Calculated properties

crystal & system & theory & remark & minimum segregation energy over all sites, relative to the most stable bulk Ru site (negative if bound) [eV] \\
\hline
Mo impurity at the hcp Ru (11$\bar{2}$3)[1$\bar{1}$00] symmetric tilt GB & solute concentration per unit boundary area: 1.21 nm⁻² & DFT (PBEsol) & the same calculation in r2SCAN missed its lab check & -0.38 \\